Calculated properties

According to PBE0-D3(BJ)//ωB97X-D3(BJ), gas-phase SiHCl₃ activation by PtCl₂(CO) through oxidative addition to yield PtH(SiCl₃)Cl₂(CO) (remark: the same calculation in ωB97M-V missed its lab check on activation energies) has an enthalpy barrier at 298 K with respect to the free reactants on the singlet potential energy surface of -34.6 kJ mol⁻¹.
At the HSE06 ΔSCF on r²SCAN geometries level, a complex of a F-on-O substitution and a F-on-O substitution in cubic Y₂O₃ (charge 0, atom: F with 4 Y at 2.32 to 2.46 Å, 1 F at 2.48 Å and 4 O at 2.58 to 2.71 Å, part of the defect) (remark: such values missed their lab check, which had only other elements) shows a F 1s BE shift referenced to the fluorine-on-oxygen defect with charge +1 of -1.64 eV.
At the optB88-vdW//rev-vdW-DF2 level, the reaction CH2CHC* → CHCHC* + H* on Si/Ti-terminated Ti5Si3(0001) (remark: the same calculation in rev-vdW-DF2 missed its lab check; the program warned about an electronic state) shows an ETS − EIS, with the adsorbed reactant as initial state of 0.83 eV.
At the r2SCAN meta-GGA level, a complex of a Ga-on-Ti substitution and H at an interstitial site in rutile TiO₂ (charge 0, C1 symmetry, local vibrational mode: the highest of 2, mainly a stretch of O-H) (remark: the perfect host has unstable modes in r2SCAN; the neighbours' giving way would lower it by roughly 1%) shows a single-mode anharmonic fundamental ν01 of 3337 cm^-1, a first-overtone band position including anharmonicity of 6453 cm^-1, a ν_anh(0→1) with D replacing H of 2469 cm^-1, a frequency ratio r = ω_H/ωD including anharmonicity of 1.351 and a relative anharmonic correction to the harmonic frequency of -5.7 %.
At the PBEsol on HSE06 geometries level, a complex of a Cl-on-O substitution and a Ga-on-Zr substitution in monoclinic ZrO₂ (charge -1, spin 1/2, on the O site with 3 Zr at a mean 2.09 Å, about C1 symmetry, nucleus: Zr with 7 O at 2.03 to 2.32 Å, 3.97 Å from the atom with the most spin) (remark: not checked against measurements; this charge is never the stable one) shows a CQ(⁹¹Zr) of -30.7 MHz.
According to RPBE on r²SCAN geometries, vacancy-mediated Si diffusion in TiTaN₂ (space group I4₁/amd, No. 141) (ordered alloy, substitutional on the N site, paired with a N vacancy) (remark: the same calculation in r2SCAN missed its lab check) has an activation energy for diffusion with a frozen-in vacancy concentration of 1.98 eV.
At the CCSD(T)//ωB97X-D3(BJ) level, the homogeneous gas reaction HfF₄ + GeH₃ → HfF₃ + GeH₃F (abstraction route) (remark: the same calculation in ωB97M-V missed its lab check on transition metals' reaction enthalpies; strong spin-orbit coupling is left out) shows an enthalpy of reaction at 298 K of 135.3 kJ mol⁻¹.
At the RPBE//r²SCAN+rVV10 level, the reaction Zn* + 2 F* + CH3COOH(g) → Zn vacancy + ZnF(CH3COO)(g) + HF(g) at a top Zn atom (originally bonded to 5 F) on ZnF2(110) (1.65 nm² cell) (remark: r2SCAN+rVV10 missed its lab check on which materials etch) shows an overall reaction energy per atom removed of 1.78 eV.
At the ωB97M-V//r²SCAN+rVV10 level, RuCp2 adsorbed on α-cristobalite SiO2(101) with 4.9 NH2 per nm² (coverage 0.61 per nm², intact) (remark: not checked against measurements; the surface is metastable, as it has a lower form) shows an adsorption energy (negative if bound) of -0.84 eV.
At the RPBE on r²SCAN geometries level, an Y-on-Al substitution in AuAl₂ (space group Fm3̄m, No. 225) (Δμi ≤ 0 and vacancy E_f ≥ 0 as the only bounds on the rich limits, no limits from other compounds) (remark: not checked against measurements; may not be converged with the cell's size) shows a solution energy of Y under Au-rich conditions, relative to bulk Y of -0.21 eV and a solution energy of Y under Al-rich conditions, relative to bulk Y of 0.42 eV.
At the LAK on r²SCAN geometries level, a Ga atom (neighbours O at 1.87, 1.87 and 1.89 Å; nearest metal In at 2.95 Å; 1.66 Å from the defect) with the most spin in its sphere at an O vacancy holding one H (charge 0; as H on metal; the missing O was bonded to 1 In and 2 Ga; nearest metals Ga at 1.7 Å, In at 1.9 Å, Ga at 2.3 Å, Ga at 3.3 Å and In at 3.4 Å) in amorphous ternary oxide containing indium and gallium in a mole ratio of 1 to 5 (remark: a learned potential made the glass; this form is never the stable one in HSE06) shows a s-channel spin population in the atom's projector augmented-wave sphere of 0.157 electrons, a spin-up minus spin-down p occupancy of the atom's PAW sphere of 0.114 electrons and an on-site d spin population (PAW sphere) of 0.006 electrons.
According to r²SCAN+rVV10, a gain peak (mostly the antisymmetric C-H stretch of CH3 bonded to Al) in the infrared difference spectrum (after less before, reacting groups only, field normal to the surface, 20 cm-1 line width) of the step AlMe2* → AlMe* + Me* (earlier: AlMe3 monomer dissociates at its bond to Me) on bare amorphous InGaZnO₄ (1.2 nm² per periodic cell) (remark: such values missed their lab check in r2SCAN+rVV10; one small patch, and a learned potential made the glass; the product may have lower forms) has a harmonic frequency of 3096 cm^-1.
At the r2SCAN meta-GGA level, Br at an interstitial site in Cu (space group Fm3̄m, No. 225) (secondary low-energy Br kick-out site at Cu, 9-fold Cu coordination, off-site Cu relaxation, 0.53 Å from nearest ideal Cu site) (remark: rough, from a coarse k-mesh) shows a relaxation volume of 34.5 Å^3.
According to PBE0-D3(BJ) on r²SCAN+rVV10 geometries, the reaction Si-OH + H2S → Si-SH + H2O of one molecule with one Si-OH bond in amorphous SiO₂ network averaging 1/6 OH group per Si atom (model stoichiometry Si₃₆O₇₅H₆) (one representative site: d(Si–O) = 1.61 Å, ∠Si–O–H = 117°, attacked Si neighbors 4 O, leaving O neighbors 1 H + 1 Si) (remark: the glass is a bond-switching model; the highest of 2 saddles; a higher saddle may lie on the way) has a calculated band gap Eg at Γ for the transition structure of 5.88 eV.
At the binary-encounter-Bethe (BEB) theory on G0W0 levels//ωB97X-D3(BJ) level, gaseous (CF3)2C=CH2 (name: hexafluoroisobutene) (remark: not checked against measurements) shows a Maxwell-averaged electron ionisation rate coefficient ⟨σv⟩ at Te = 2 eV of 5e-17 m³/s, a Maxwell-averaged electron ionisation rate coefficient ⟨σv⟩ at Te = 3 eV of 7e-16 m³/s, a Maxwell-averaged electron ionisation rate coefficient ⟨σv⟩ at Te = 5 eV of 7.3e-15 m³/s and a Maxwell-averaged electron ionisation rate coefficient ⟨σv⟩ at Te = 10 eV of 5.7e-14 m³/s.
According to HSE06 hybrid DFT, a Hf-on-Mg substitution in MgAl₂O₄ spinel (each chemical potential set to the energy per atom of the pure element) (remark: a hybrid suits this metal reservoir poorly; not checked against measurements) has a defect formation energy ΔHD,q (q = -1, EF = EV) of 12.10 eV.
At the RPBE level, H diffusion along the Rh(111)/β-Si₃N₄(0001) coincidence interface (domain-matched at 25:3 surface unit cells, 30° twist, Si₃N₄ carrying strains of 2% and 2%) (remark: the same calculation in r2SCAN missed its lab check; an idealized interface) shows a Q along [1̄01] (formation + migration) of 0.77 eV, a Q along [12̄1] (formation + migration) of 0.77 eV, an activation energy difference relative to bulk diffusion, along the easiest direction of 0.40 eV and an effective boundary activation energy with segregation, Qgb + E_seg, minus the bulk activation energy (lowest-Q direction) of -0.36 eV.
According to LAK on r²SCAN geometries, a Zn atom (bonded to 4 O; 3.82 Å from the defect) at interstitial H (charge -1; as H on metal; nearest metals Zn at 1.6 Å, Zn at 1.6 Å, Zn at 2.8 Å, Zn at 2.9 Å and Zn at 3.2 Å) in amorphous ternary oxide containing gallium and zinc in a mole ratio of 1 to 5 (remark: such values missed their lab check; a learned potential made the glass; usually not the lowest form at this charge; includes a lasting rearrangement of the glass) has a ⁶⁷Zn quadrupole coupling constant (C_Q) of 19.1 MHz.
At the rev-vdW-DF2 level, the band of the antisymmetric C-H stretch of CH2 bonded to two C (one mode per cell) at the reacting site after the step Si-H* + Ru(EtCp)(dmpd) → Si-Ru(EtCp)* + Hdmpd (dmpd = 2,4-dimethylpentadienyl) on hydrogen-terminated silicon (100)-(2×1) with one hydrogen atom at each end of every dimer (1.2 nm² per periodic cell) (remark: the product may have lower forms) shows a harmonic frequency of 2939 cm^-1.
According to PW6B95-D3(BJ)//ωB97X-D3(BJ), the vapor-phase ligand metathesis of MoO(CH₃)₂Cl₂ with Al(CH₃)₃ giving MoO(CH₃)₃Cl and Al(CH₃)₂Cl (remark: not checked against measurements) has an enthalpy of reaction at 298 K of -53.6 kJ mol⁻¹.
According to ωB97X-D3(BJ), the homogeneous gas reaction ZrF₄ + GeH₃ → ZrF₃ + GeH₃F (abstraction route) has a charge on Zr in the first product from Hirshfeld population analysis of 0.85 e, a new Ge–F bond length in the second product of 1.75 Å, a Mayer bond index for the Ge-F bond formed in the second product of 0.92 and a partial atomic charge of germanium in the second product (Hirshfeld method) of 0.41 e.
According to PBEsol ΔSCF on r²SCAN+rVV10 geometries, a C atom (in C2H6Ga; bonded to 3 H and Ga; C-Ga 1.97 Å) of the adsorbed product of the step O-H* + GaMe3 → O-GaMe2* + CH4 on In₂O₃(111) (bixbyite, hydroxylated, bridging OH: 3.4 nm⁻²) (adsorbate coverage of 0.56 per nm²) (remark: not checked against measurements; the product may have lower forms) has a C 1s binding energy shift with respect to C bound to 3 H and one Ga in gaseous trimethylgallium of -1.36 eV.
At the HSE06 on r²SCAN geometries level, an O atom (bonded to 3 In; 4.00 Å from the defect) at an O vacancy with one H 3.4 Å away (charge -1; as H on metal; the missing O was bonded to 2 In, 1 Ga and 1 Zn; the metals nearest to the vacant site are In at 1.9 Å, In at 1.9 Å, In at 2.5 Å, Zn at 2.5 Å and Ga at 3.3 Å) in amorphous multicomponent oxide with In, Ga and Zn cations in a mole ratio of 3:1:1 (remark: such values missed their lab check; a learned potential made the glass; metals trap two of the electrons, and in HSE06 such forms are almost never as stable as charge +1) shows a ¹⁷O quadrupolar coupling constant C_Q of -3.46 MHz.
At the r²SCAN+rVV10 on rescaled rev-vdW-DF2 geometries level, an isolated Pt impurity on an outermost-layer site of the (100) surface of ferromagnetic Ni (remark: the same calculation in rev-vdW-DF2 missed its lab check on pure metals) shows a Pt_Ni defect formation energy (μ_Pt from solid Pt, μ_Ni from ferromagnetic bulk Ni) of -0.60 eV and a seg. energy (ref. like site at depth 5.2 Å, negative favors this site) of -0.39 eV.
At the r²SCAN molecular dynamics level, the recoil ejection of HfBr from the surface of a-HfO₂ with OH at 6.7 per nm², then bromine-substituted (Br for OH, 1.7 per nm²) (outward momentum normal to the surface imparted to the entire HfBr moiety, attached via 5 Hf–O bonds with its Hf lying 2.58 Å beneath the topmost atom, 1.19 nm² simulation cell, 0 K) (remark: not checked against measurements; may be off, as the trajectory didn't conserve energy well; a learned potential made the glass) shows an estimated final outward KE of escaped HfBrO(OH)₂ following a recoil of 16.45 eV of 0.23 eV.
At the RPBE on r²SCAN geometries level, Ga migration by the vacancy mechanism in Ni3Si (space group Pm-3m) (on Ni's site, paired with a vacancy of Ni) (remark: not checked against measurements) shows an impurity–vacancy binding energy (positive if attractive) of 0.21 eV.
According to HSE06 hybrid DFT, a complex of a C-on-O substitution and Cu at an interstitial site in α-Al₂O₃ (charge 0, spin 1/2, about C1 symmetry, nucleus: C with 4 Al at 1.90 to 1.99 Å and 1 Cu at 1.91 Å, part of the defect, 1.91 Å from the atom with the most spin) has an isotropic ¹³C hyperfine coupling constant of 10.8 MHz, a b(¹³C) (where A∥ = a + 2b) of 32.5 MHz, a spin density integrated over the atom's Voronoi cell of 0.325 electrons, a net s-electron spin within the atom's projector augmented-wave sphere of 0.007 electrons and a site-projected net spin of p character (PAW sphere) of 0.172 electrons.
According to GGA-PBEsol, the band of the scissor of SH2 bonded to Zn (3 modes per cell) at the reacting site before the step S-H* + HfCl4 → S-HfCl3* + HCl on zinc-blende ZnS(110), with one H2S for each top Zn, a third of them split into SH and H (1.2 nm² cell) has an intensity-weighted harmonic frequency ΣI_iω_i/ΣI_i of 1097 cm^-1.
According to transition-state theory on r²SCAN+rVV10 with PBEsol's prefactor, a single Rh adatom at an In-substituted B-type step of Rh(111), with every second edge atom replaced by In (remark: this method missed its lab check on barriers; the adatom is metastable, as it's lower once it enters or rearranges the surface; the slab's magnetism may be an artefact; the added element's arrangement is assumed; the prefactor is assumed, and may be tenfold off) has an interlayer mass-transport rate per path, exchange mechanism, downward, at 25 °C of 3.4e+08 s⁻¹, an interlayer mass-transport rate per path, exchange mechanism, downward, at 100 °C of 2e+09 s⁻¹ and an interlayer mass-transport rate per path, exchange mechanism, downward, at 250 °C of 1.5e+10 s⁻¹.
According to LAK on r²SCAN geometries, a Ga atom (bonded to 4 O; 3.32 Å from the defect) at an O vacancy with one H 3.7 Å away (charge -1; as H on metal; the missing O was bonded to 1 In, 1 Ga and 1 Zn; the metals nearest to the vacant site are In at 2.2 Å, In at 2.6 Å, Ga at 3.3 Å, Zn at 3.6 Å and Ga at 3.8 Å) in amorphous In-Ga-Zn oxide (In:Ga:Zn = 2:1:1) (remark: such values missed their lab check; a learned potential made the glass; it may ionize in a larger cell; metals trap two of the electrons, and in HSE06 such forms are almost never as stable as charge +1; includes a lasting rearrangement of the glass) has a NQCC C_Q for Ga-71 of -19.4 MHz.
At the r2SCAN meta-GGA level, a K-on-Mo substitution in MoP (space group P6̄m2, No. 187) (Δμi ≤ 0 and vacancy E_f ≥ 0 as the only bounds on the rich limits, no limits from other compounds) (remark: not checked against measurements) shows a solution energy of K under Mo-rich conditions, relative to bulk K of 5.31 eV and a solution energy of K under P-rich conditions, relative to bulk K of 3.90 eV.
According to HSEsol, a Sc-on-Sn substitution in cassiterite (SnO₂) (ground-state configuration in each charge state) (remark: not checked against measurements) has a relaxation volume in charge state +1 with the Fermi level at the valence band maximum of 3.8 Å^3 and a trace of the relaxation volume tensor for q = +1, EF at the CBM of 12.4 Å^3.